Simulation summary

Calculations on an F atom (in F5W; bonded to W, and to Zn of the surface) of the adsorbed product of the step WF6 → WF5* + F* on bare (10-10) facet of hexagonal wurtzite ZnO (surface coverage 0.75 nm⁻²) with r2SCAN ΔSCF on r2SCAN+rVV10 geometries (remark: not checked against measurements; the product may have lower forms) yield an initial-state contribution to the F 1s core-level shift relative to F bonded to W in gas-phase WF6 of -0.88 eV.
With r2SCAN ΔSCF on r2SCAN+rVV10 geometries, we obtain for an F atom (in ClF; bonded to Cl) of reacted ClF3 (split into ClF (on O) and 2 × F (on Hf)) on pristine monoclinic HfO2(001) (surface coverage 0.95 nm⁻²) (remark: not checked against measurements; the surface is metastable, as it has a lower form; other products may be lower) an initial-state contribution to the F 1s core-level shift relative to F bonded to Cl in gaseous ClF3, a mean over 3 such atoms of -1.00 eV.
With r2SCAN ΔSCF on r2SCAN+rVV10 geometries, we obtain for an F atom (bonded to C; one of 3 alike) of intact adsorbed CF3I on clean Cu(111) (surface coverage 1.14 nm⁻²) (remark: not checked against measurements) a F 1s BE shift, initial-state part (adsorbate-free surface WF added, reference: F bonded to C in gas-phase CF3I) of 0.32 eV.
Calculations on an F atom (in F4H3N2W; bonded to W) of the adsorbed product of the step O-WF5* + N2H4 → O-WF4(NHNH2)* + HF (earlier: WF6 binds at O-H and loses F as HF) on silanol-terminated SiO2 (α-cristobalite, (101) face) with 4.9 single ≡Si–OH sites per nm² (surface coverage 0.61 nm⁻²) with r2SCAN ΔSCF on r2SCAN+rVV10 geometries (remark: not checked against measurements; the product may have lower forms) yield an initial-state contribution to the F 1s core-level shift relative to F bonded to W in gas-phase WF6 of -1.29 eV.
Calculations on an F atom (in F5W; bonded to W; F-W 1.88 Å; one of 4 alike) of the adsorbed product of the step S-H* + WF6 → S-WF5* + HF on Ge(100)-(2×1) with one SH and one H coadsorbed on each dimer in a non-alternating arrangement along the row (surface coverage 0.78 nm⁻²) with r2SCAN ΔSCF on r2SCAN+rVV10 geometries (remark: not checked against measurements; the product may have lower forms) yield an initial-state contribution to the F 1s core-level shift relative to F bonded to W in gas-phase WF6 of -1.01 eV.